First-principles data

An O atom (bonded to 3 Ga at 1.87 to 1.92 Å) in a-InGaZnO (In:Ga:Zn = 2:3:1) (melt-quench model no. 8, without defects) was studied in r2SCAN with semicore states (remark: such values missed their lab check; a learned potential made the glass), where its ¹⁷O NMR quadrupolar coupling parameter C_Q equals 5.56 MHz.
MoO2Cl2 on the Si-terminated tetragonal MoSi2(112) surface at an initial H coverage of 7.3 atoms/nm² (A = 1.24 nm²) was studied in rev-vdW-DF2 (remark: the surface itself rearranges; the layer rearranges into a higher form than its reference, and a lower one may exist; an adsorbed state may be short-lived; it may split as it lands), where its q_ads (Bader) equals -2.85 e.
Within r2SCAN+rVV10, the band of the O-H stretch of weakly hydrogen-bonded OH bonded to Si (the lower in wavenumber of 2 such; 2 modes per cell) at the reacting site before the step O-H* + SiMe3(NEt2) → O-SiMe2(NEt2)* + CH4 on (101) surface of α-cristobalite SiO2 with 4.9 Q³ silanols/nm² (simulation cell of 1.6 nm²) (remark: such values missed their lab check in r2SCAN+rVV10) is found to have a harmonic vibrational frequency (intensity-weighted average) of 3697 cm⁻¹ and a harmonic wavenumber ν̃ of the deuterated analogue (D instead of H) of 2693 cm⁻¹.
Cobalt at an interstitial site in zincblende Si0.5Ge0.5 (an ordered alloy, charge 0, spin 3/2, about Td symmetry, nucleus: Si with 4 Ge at 2.40 Å, 4.61 Å from the atom with the most spin, mean of 12 alike) was studied in DD-PBE0 on HSE06 geometries, where its local spin population from Voronoi analysis equals 0.021 electrons.
an O vacancy in amorphous In2O3 (in cells of 150 atoms) (over 15 sampled electron-trap-capable sites, EC − EF = 0 eV) was studied in HSE06 (relaxed in HSE06) (remark: a learned potential made the glass; not checked against measurements), where its sites stable in the +2 charge state, as a share of all sites equals 100 %.
Within r2SCAN+rVV10 on rescaled PBEsol geometries, the [-12-10] step on the (10-10) surface of cobalt (Co) (P63/mmc) (monolayer-high step on the unreconstructed (30-31) vicinal surface, 11.9 Å wide terraces with closely spaced top two planes, edge termination second lowest in PBEsol energy, with 6-fold coordinated Co as its least coordinated atom) (remark: this method missed its lab check) is found to have a step formation energy E_step per unit cell along the step of 637 meV and a step energy per unit length of 258.3 meV/Å.
Within r2SCAN+rVV10, the band of the bend of OH bonded to two Hf (the highest in wavenumber of 3 such; one mode per cell) at the reacting site after the step N-H* + HfCl4 → N-HfCl3* + HCl on aminated monoclinic HfO2(001), with 3.8 bridging NH2 and 3.8 bridging OH per nm² (1.1 nm² cell) (remark: such values missed their lab check in r2SCAN+rVV10; the product may have lower forms) is found to have a harmonic frequency of 1271 cm⁻¹ and a harmonic wavenumber ν̃ of the deuterated analogue (D instead of H) of 917 cm⁻¹.
Within r²SCAN, an O atom (bonded to 1 In and 2 Ga; 2.81 Å from the defect) at interstitial H (charge -1; as a hydroxyl; nearest metals Ga at 2.4 Å, In at 2.6 Å, Ga at 2.7 Å, Ga at 2.8 Å and Ga at 3.1 Å) in amorphous oxide of In and Ga in the atomic ratio 1:2 (remark: such values missed their lab check; a learned potential made the glass; metals trap two of the electrons, and in HSE06 such forms are almost never as stable as charge +1; includes a lasting rearrangement of the glass) is found to have a ¹⁷O NMR quadrupolar coupling parameter C_Q of 4.65 MHz and an asymmetry parameter of the nuclear quadrupole interaction of 0.57.
An O atom (bonded to 3 In; 2.98 Å from the defect) at an O vacancy holding two H (charge 0; as two H on metals; the missing O was bonded to 3 In; nearest metals In at 2.0 Å, In at 2.3 Å, In at 2.5 Å, Zn at 2.9 Å and In at 3.4 Å) in amorphous In-Zn oxide (In:Zn = 5:1) was studied in HSE06 on r2SCAN geometries (remark: such values missed their lab check; a learned potential made the glass), where its ¹⁷O NMR quadrupolar coupling parameter C_Q equals 6.06 MHz.
Co randomly substituted for Si in dicobalt silicide (Co2Si) (Pnma) (orientational average without atomic motion, starting from ferromagnetic order, defects on 9% of silicon positions or 3.1 out of 100 sites in the crystal) was studied in r2SCAN + Kubo-Greenwood on PBEsol geometries (remark: the extrapolation to zero broadening is over 20% unsure; may be somewhat high, as the method gives the perfect crystal a resistivity too; unreliable and perhaps mostly an artifact, as the method gives even the perfect crystal a sizable resistivity; the host has few or slow carriers, so it may be off severalfold; functionals differ widely on it; any ferromagnetism of this host is weak, and may not be real; this functional tends to overestimate metals' moments), where its ρ0↑ (↑ = spin parallel to the starting moments) equals 74 μΩ-cm and its spin-down residual resistivity (spin antiparallel to the initial moments) equals 250 μΩ-cm.
Within harmonic transition-state theory on optB88-vdW//rev-vdW-DF2, the reaction Ir(Me-amd)(CO)2* → Ir(Me-amd)(CO)* + CO* on Ir(111) precovered with 11.2 Al per nm² (1.61 nm² cell, Me-amd: N,N'-dimethylacetamidinate) (remark: the same calculation in rev-vdW-DF2 missed its lab check on clean surfaces' barriers; the barrier may be far too high, as the path may not begin at the reactant's lowest pose; the surface itself rearranges; the search may have missed a lower arrangement of the layer; may be too fast, as any rise to the separated fragments isn't counted) is found to have a common logarithm of the reaction probability per molecule striking the surface from the gas at 300 °C of 0.0.
Within DD-r2SCAN, Hf on Ga's site next to Mg on Ga's site in β-Ga2O3 (C2/m) (in its lowest form at each charge) (remark: not checked against measurements) is found to have a relaxation volume for q = +1, EF at the VBM of 12.0 Å^3 and a relaxation volume of the defect with charge +1, electron chemical potential at the CBM of 19.2 Å^3.
Within r2SCAN-D4/SMD//B3LYP-D4, the aqueous oxidation of the Si-C bond of Si(OSiH3)2(OH)-CH3 (a cluster model of a low-k organosilicate) by H2O2 with F⁻ (3 further explicit waters, etchant at 1 mol/L, its parts already together, multistep oxidation) (remark: this method missed its lab check) is found to have a complexation free energy at 25 °C (reactant complex minus separated reactants) of 11.0 kJ/mol, a Gibbs free energy of the intermediate (adduct) relative to the separated reactants at 25 °C of 66.0 kJ/mol, a free-energy barrier height of TS2 vs. free reactants (C–O made, Si–C and O–O broken, H transferred), 25 °C of 106.9 kJ/mol and a G(product complex) − G(separated reactants) at 25 °C of -327.7 kJ/mol.
Within r2SCAN+rVV10, the reaction La* + 3 Cl* + 2 Htfac(g) → La vacancy + LaCl(tfac)2(g) + 2 HCl(g) (tfac = trifluoroacetylacetonate) at a top La atom (originally bonded to 8 Cl) on (10-10) surface of LaCl3 (cell area 1.96 nm²) (remark: this method missed its lab check on which materials etch) is found to have an overall ΔE per removed atom of 4.06 eV.
Within HISS, hydrogen at an interstitial site in wurtzite beryllium oxide (N↑ − N↓ equivalent to 1 μB at q = 0 and 0 μB at q = -1) (remark: one charge is never the lowest (negative U); such values missed their lab check) is found to have an Eem for electron capture at q = 0 (vertical, if radiative) of 2.72 eV, a vertical excitation energy from the defect level to the CBM, initial charge state -1 of 8.10 eV, a photon energy of vertical emission on hole capture at charge -1, if radiative of 2.74 eV and an E_opt (vertical), hole photoionization to the valence band from charge 0 of 8.13 eV.
Within LAK on r2SCAN geometries, an In atom (bonded to 6 O at 2.07 to 2.39 Å) in a-InGaZnO (In:Ga:Zn = 10:1:1) (melt-quench model no. 5, without defects) (remark: such values missed their lab check, which had only other elements; a learned potential made the glass) is found to have a quadrupole coupling constant C_Q of ¹¹⁵In of -129 MHz.
Sb on Mg's site in MgO (Fm-3m) (charge -1, no free-carrier scattering, 1e20 defects/cm³) was studied in r2SCAN + T-matrix and Boltzmann transport (remark: this method missed its lab check on dopants that give free carriers; the defect's scattering is probably a little low; may not be converged in the phonon mesh), where its lattice thermal conductivity κL at 300 K including only the force-constant perturbation of the defect equals 25.3 W/m·K.
the aqueous cleavage of the Si-H bond of SiH3-H by F⁻ with NH4⁺ (3 additional explicit water molecules, 1 M preassociated etchant, associative pathway) was studied in PBE0-D3(BJ)/SMD//B3LYP-D4 (remark: this method missed its lab check), where its ΔG‡(25 °C, largest rise from reactants or any earlier minimum) equals 80.8 kJ/mol and its log10(k_Eyring/s⁻¹) per bond at 25 °C with 1 mol/L pre-associated etchant equals -1.4.
Within transition-state theory on r2SCAN+rVV10, an isolated Si adatom on Nb(100) (remark: this method missed its lab check on barriers) is found to have a site-to-site jump frequency per path along the easiest direction at 25 °C of 3e-21 s⁻¹, a site-to-site jump frequency per path along the easiest direction at 100 °C of 1.6e-14 s⁻¹, a site-to-site jump frequency per path along the easiest direction at 250 °C of 7.1e-07 s⁻¹ and a site-to-site jump frequency per path along the easiest direction at 400 °C of 0.013 s⁻¹.
Within PBE0-D3(BJ)/SMD//B3LYP-D4, the aqueous cleavage of the Si-N bond of Si(NHSiH3)2F-NHSiH3 (a cluster model of silicon nitride) by HF with H3PO4 (3 further explicit waters, etchant at 1 mol/L, its parts already together, associative path) (remark: this method missed its lab check; no saddle was found, so a constrained structure stands in for it) is found to have a G(TS1) − G(separated reactants) for Si–F formation at 25 °C of 39.3 kJ/mol.
Within HSE, a Zr atom (bonded to 5 O at 2.00 to 2.13 Å; 2.4 Å from the defect's centre; 0.4 Å into the amorphous ZrO2 from the interface) at an O vacancy (charge 0; 2.0 Å into the amorphous Al2O3 from the interface) in a stack of a-ZrO2 on a-Al2O3 (remark: one small model of the interface) is found to have a q_IAO(Zr) in the ground state of 1.55 e.
wz-ZnO with a cation-site Be concentration of 8.33% (ε = +2% (biaxial), (0001) film, Zn44Be4O48 SQS supercell, collective wurtzite-to-wurtzite inversion via the layered-hexagonal geometry) was studied in r2SCAN+rVV10 (remark: not checked against measurements), where its ΔEsw (switching barrier) equals 162.5 meV per formula unit, its energy of the switched state referenced to the as-built state, dopants staying on the same sites equals 0.0 meV per formula unit and its ½ΔP on switching, c-axis component equals 79.3 μC/cm².
Within r2SCAN+rVV10, the reaction Br* + H* → HBr(g) (recombinative desorption) at two bonded surface atoms (C-Br and C-H) on otherwise H-covered diamond(110) (1.07 nm² cell) (remark: the saddle covers only part of the step; the saddle may be that of another motion; the surface rearranged as it relaxed) is found to have a transition-state interatomic distance of the Br–H bond made in the reaction of 1.48 Å, a TS bond length of the C–H bond that is cleaved of 2.08 Å, a TS bond length of the C–Br bond that is cleaved of 3.51 Å and a minimum possible magnitude of the imaginary frequency at the saddle point of 224 cm⁻¹.
A Co atom (bonded to 5 C, and to 2 Al and 2 Ru of the surface) of intact adsorbed CoCp2 on bare RuAl(110) surface (adsorbate coverage of 1.00 per nm²) was studied in PBEsol ΔSCF on r2SCAN+rVV10 geometries (remark: not checked against measurements; partly dissociated, with a bond stretched by over 18%; may be in another magnetic state; at best metastable, as a reacted form is lower; less sure for a transition metal in a compound), where its core-level Co 2p3/2 binding-energy shift (relative to Co bonded to 7 C in gaseous CoCp(CO)2, after adding the adsorbate-free surface's work function) equals -3.66 eV.